[r2SCAN meta-GGA] trigonal ScPd2InGa2 (space group P-3m1, No. 164): V/N = 17.3 A^3/atom